According to r2SCAN+rVV10 with HSE06 band edges, Al on Sn's site in Janus SnSeS in P3m1 (in the growth that favours it most) has a formation energy at the VBM for charge state +1 of 1.04 eV, a formation energy at the VBM for charge state 0 of 1.04 eV and a formation energy at the VBM for charge state -1 of 1.72 eV. According to DD-RSH-CAM, scandium incorporated on the tantalum sublattice in B-Ta₂O₅ (remark: further charges may be stable) has a (0/-1) CTL above the VBM of 1.57 eV, a (0/-1) CTL below the CBM of 4.14 eV, a (-1/-2) CTL above the VBM of 2.14 eV and a (-1/-2) CTL below the CBM of 3.57 eV. At the r2SCAN meta-GGA level, the (1 1 -1) facet of ZnCu₂SiSe₃S in Cm (top layer a half-occupied layer of Zn, then S, from the bulk band edges) shows an EA of 4.14 eV. According to r2SCAN with HSE06 band edges, a native silicon interstitial in YSi₃N₅ in P2₁2₁2₁ has a number of unpaired electrons in the +4 charge state of 0.00, a number of unpaired electrons in the +2 charge state of 0.00, a number of unpaired electrons in the +1 charge state of 1, a number of unpaired electrons in the 0 charge state of 0.00 and a number of unpaired electrons in the -2 charge state of 0.00. According to r2SCAN meta-GGA, the (110) surface of DyP in Fm-3m (ending in DyP over DyP) has a scalar surface stress ½ Tr f (positive if tensile) of 0.9 N/m. At the r2SCAN with HSE06 band edges level, a silicon vacancy in ZnBeSi₂P₄ in I-4 (on the 2b lattice site at 0, 0, 0.5) (remark: further charges may be stable) shows a 300 K emission peak width (FWHM) for capture of a CBM electron by the +1 charge state of 0.40 eV. According to HSE06 hybrid DFT, the (001) surface of β-TeO2 in Pbca (ending in half a plane of Te over half a plane of O, half a plane of O, half a plane of Te and Te, from the bulk band edges) has an E_vac − E_VBM of 5.80 eV. According to HSE06 hybrid DFT, a chemically disordered alloy of Hf₀.₈₈₆Zr₀.₁₁₄S₂ in P-3m1 has a computed band gap E_g of 1.82 eV.